| compound | symmetry | system | functional | remark | result |
|---|---|---|---|---|---|
| YRhH₆ | R3̄m, rhombohedral | hafnium dopant on an yttrium site, 1 out of 8 | AM05 | doubtful: it includes the strain energy of another functional's geometry | substitution energy 2.55 eV |
| HfMoAs | P6̄2m, hexagonal | - | GGA-PBEsol | - | lowest optical phonon at the zone centre (negative if imaginary) 87.55 cm⁻¹ |
| BaAg₂Al₂ | P4/nmm, tetragonal | neutral silver vacancy defect (4-fold site), 30 atoms per supercell, pure elements as reference | MACE-MPA-0 (machine-learned potential) | - | formation energy 0.55 eV |
| Al₅P₃Sb₂ | Imm2, orthorhombic | neutral aluminum-on-phosphorus antisite defect (site 2 of 2), simulation box of 50 atoms | DD-r2SCANH | doubtful | net spin moment of the cell 2 μB |
| V6IrGe | Pm-3 | neutral Ir vacancy, 32-atom cell, from the pure elements | r2SCAN+SOC | - | formation energy 5.43 eV |
| La₃Ag₂Al₇ | R3̄m, rhombohedral | - | r2SCAN+rVV10 | - | density of states within about 0.4 eV of the Fermi level 0.388 states/eV per atom |
| Mg₂LaPt₂(100) surface | I4/mmm, tetragonal | 4.1 Å thick film | r²SCAN | - | mean distance to the nearest neighbour 2.671 Å; distance between the film's outermost nuclei 2.215 Å; shortest distance between two atoms 2.619 Å |
| Ti₆WIr₅ | Cmmm, orthorhombic | neutral iridium vacancy defect (site 2 of 3), simulation box of 36 atoms | r²SCAN | doubtful: the result may have an error that comes from the set-up or the analysis | mean outward shift of the defect site's first shell of neighbours -0.041 Å |
| Mg₂Hg₄Se₃Te₃ | P1, triclinic | neutral mercury vacancy defect (site 3 of 4), simulation box of 36 atoms | r2SCAN+rVV10 | - | calculated widest gap near the Fermi level 0.382 eV; calculated gap between filled and empty levels 0.000 eV |
| Ga₅AlN₂As₄ | Cm, monoclinic | - | r²SCAN | - | density of states within about 0.4 eV of the Fermi level 0.023 states/eV per atom |
| BaIrGe(100) surface | P4/nmm, tetragonal | 8.4 Å thick film | GGA-PBEsol | doubtful | density of states within about 0.2 eV of the Fermi level 0.500 states/eV per atom |
| MgCd₇Ga | Fmm2, orthorhombic | - | SevenNet-l3i5 (machine-learned potential) | - | formation energy -0.01 eV/atom |
| MnAlSi(010) surface | Pnma, orthorhombic | 4.5 Å thick film | PET-OMat-S (machine-learned potential) | - | surface energy 2.17 J/m2 |
| MgAg₂Cu(100) surface | I4̄m2, tetragonal | 7.9 Å thick film | HSE06 | - | work function 3.84 eV |
| SiSn | Pm, monoclinic | arsenic dopant on a tin site (site 3 of 6), 1 out of 12 | vdW-DF2 | doubtful | substitution energy -0.37 eV |
| Nb₂RhAu₂(110) surface | Immm, orthorhombic | 9.3 Å thick film | GGA-PBEsol | - | calculated band gap 0.00 eV |